Calculated properties

orthorhombic Co3 Nb2 Rh3 [Pmmm] | r2SCAN meta-GGA | Co–Rh nearest-neighbor distance 2.63 angstrom | Nb–Co nearest-neighbor distance 2.64 angstrom
C3H3F3NNaO3S [Pnma] | r2SCAN+rVV10 | number of electrons in occupied 2p states per C atom 2.3 | band center ε_2p − E_VBM of occupied C states -4.68 eV | number of electrons in occupied 2p states per O atom 4.9 | band center ε_2p − E_VBM of occupied O states -2.51 eV | number of electrons in occupied 2p states per N atom 3.6 | band center ε_2p − E_VBM of occupied N states -2.20 eV
hexagonal Cu2 Hf1 Zn3 [P6/mmm] | r2SCAN meta-GGA | shortest Zn–Zn distance 2.46 angstrom | Cu–Zn nearest-neighbor distance 2.49 angstrom | Hf–Cu nearest-neighbor distance 2.84 angstrom
monoclinic O1 Rb2 S2 Si1 [C2/m] | r2SCAN+rVV10 | ΔE(VB1–VB2) 0.00 eV